First-principles data

Calculations on ordered Hf<sub>0.5</sub>Ti<sub>0.5</sub>O<sub>2</sub> [I4<sub>1</sub>md] (under biaxial strain of +0.75% in the (001) plane) with PBE yield a hole mass (harmonic mean over directions) of 2.724 m_e.
Calculations on CdMgZn2Se4 [P-42m] (+2.4% biaxial strain in the (110) plane) with PBEsol yield a hole mass (harmonic mean over directions) of 0.240 m_e.
With rev-vdW-DF2, we obtain for Sn<sub>2</sub>OF<sub>2</sub> [C2/m] (+1% biaxial (001) strain at constant perpendicular cell length) (remark: doubtful: the k-points may have missed a band edge, or a crossing of bands) a hole mass (harmonic mean over directions) of 1.078 m_e.
With LDA, we obtain for ordered Hf<sub>0.25</sub>Zr<sub>0.75</sub>O<sub>2</sub> [C222] (under biaxial strain of +1.5% in the (100) plane) (remark: doubtful) a hole mass (harmonic mean over directions) of 1.240 m_e.
With PBE, we obtain for Cd<sub>2</sub>AlIn<sub>3</sub>O<sub>8</sub> [R-3m] (under biaxial strain of +1.2% in the (0001) plane) (remark: doubtful) a hole mass (harmonic mean over directions) of 1.670 m_e.
Calculations on Ag<sub>2</sub>InGaO<sub>4</sub> [C2/m] with r²SCAN (remark: doubtful) yield a hole mass (harmonic mean over directions) of 0.812 m_e.
With RPBE, we obtain for Y<sub>2</sub>TaNbO<sub>8</sub> [C2] a hole mass (harmonic mean over directions) of 1.847 m_e.
Calculations on MgZnO2 [P3m1] (-1% uniaxial strain along [0001]) with PBE yield a hole mass (harmonic mean over directions) of 0.991 m_e.
Calculations on B4N3P [Amm2] with r²SCAN+rVV10 (remark: doubtful) yield a hole mass (harmonic mean over directions) of 0.448 m_e.
Calculations on LaSnAlTiO<sub>6</sub> [F-43m] (-3.6% strain applied along the [001] axis) with PBE yield a hole mass (harmonic mean over directions) of 0.534 m_e.
With PBE, we obtain for CuAlSi<sub>2</sub>O<sub>6</sub> [C2/c] a hole mass (harmonic mean over directions) of 5.630 m_e.
With LDA, we obtain for Sr<sub>2</sub>HfZrO<sub>6</sub> [Pmm2] (at 12 GPa) (remark: doubtful) a hole mass (harmonic mean over directions) of 1.253 m_e.
With LDA, we obtain for BiBr [C2/m] a hole mass (harmonic mean over directions) of 0.350 m_e.
With PBEsol+D3(BJ), we obtain for MgZn4O5 [R3m] (+1% biaxial strain in the (0001) plane) a hole mass (harmonic mean over directions) of 0.527 m_e.
Calculations on Sc<sub>4</sub>AsN<sub>3</sub> [Cm] with LDA (remark: doubtful) yield a hole mass (harmonic mean over directions) of 0.891 m_e.
Calculations on CaBrCl [P2/m] (+1.2% biaxial strain in the (001) plane) with PBEsol (remark: doubtful) yield a hole mass (harmonic mean over directions) of 1.972 m_e.
Calculations on SnGe<sub>2</sub>Si<sub>3</sub>N<sub>8</sub> [C2] (under biaxial strain of +1% in the (001) plane) with PBEsol (remark: doubtful) yield a hole mass (harmonic mean over directions) of 1.387 m_e.
With PBE, we obtain for Mg<sub>4</sub>Zn<sub>3</sub>O<sub>7</sub> [R3m] (at 8 GPa) a hole mass (harmonic mean over directions) of 1.216 m_e.
Calculations on Ruddlesden-Popper Sr<sub>2</sub>TiO<sub>4</sub> [I4/mmm] (under biaxial strain of -2% in the (110) plane) with LAK (remark: doubtful) yield a hole mass (harmonic mean over directions) of 1.560 m_e.
Calculations on HfSnSe<sub>4</sub> [P-3m1] (under biaxial strain of +0.8% in the (0001) plane) with optB88-vdW (remark: doubtful: the gap is so narrow that the bands may be inverted) yield a hole mass (harmonic mean over directions) of 0.460 m_e.
With r²SCAN+D3(BJ), we obtain for AuAlSe2 [Pmn21] (+2.4% uniaxial strain along [100]) a hole mass (harmonic mean over directions) of 0.325 m_e.
Calculations on KBiHf2O6 [Amm2] with PBE+U yield a hole mass (harmonic mean over directions) of 1.753 m_e.
With r²SCAN, we obtain for BaAl<sub>2</sub>ZrO<sub>6</sub> [R32] a hole mass (harmonic mean over directions) of 1.052 m_e.
With PBEsol, we obtain for Ba3B2N4 [P212121] (remark: doubtful) a hole mass (harmonic mean over directions) of 3.969 m_e.
With PBE, we obtain for K<sub>3</sub>TaNb<sub>2</sub>O<sub>9</sub> [Cm] (under biaxial strain of +2% in the (001) plane) (remark: doubtful) a hole mass (harmonic mean over directions) of 1.617 m_e.
With PBE, we obtain for ZnBi2GeO6 [R3] a hole mass (harmonic mean over directions) of 2.076 m_e.
With PBE, we obtain for AlTaO4 [Cmc21] (-1.5% uniaxial strain along [001]) (remark: doubtful) a hole mass (harmonic mean over directions) of 1.294 m_e.
With PBE, we obtain for SnWO<sub>5</sub> [I4mm] (remark: doubtful) a hole mass (harmonic mean over directions) of 1.561 m_e.
Calculations on ordered HfS<sub>0.5</sub>Se<sub>1.5</sub> [P3m1] (+2.4% [11-20] uniaxial strain, lateral dimensions fixed) with PBE+D3(BJ) yield a hole mass (harmonic mean over directions) of 0.254 m_e, an energy relative to the unstrained cell of 5.001 meV/atom and a uniaxial stress, positive in tension of 2.850 GPa.
Calculations on Cs<sub>3</sub>Rb<sub>2</sub>Br<sub>2</sub>I<sub>3</sub> [I4/mmm] (+2.4% [001] uniaxial strain, lateral dimensions fixed) with PBE yield a hole mass (harmonic mean over directions) of 1.162 m_e, an energy relative to the unstrained cell of 2.649 meV/atom and a uniaxial stress, positive in tension of 0.667 GPa.
With PBEsol+D3, we obtain for ordered InSe<sub>0.5</sub>S<sub>0.5</sub> [R3m] a hole mass (harmonic mean over directions) of 0.214 m_e.
Calculations on ordered Sc<sub>0.5</sub>Ga<sub>0.5</sub>N [P-4m2] with PBE yield a hole mass (harmonic mean over directions) of 1.257 m_e.